crystal	system	theory	shortest bond from adsorbate C to surface Rh [Å]
CH$_{3}$ on the bare rhodium (111) surface	coverage 1.01 per nm², intact	vdW-DF2	2.13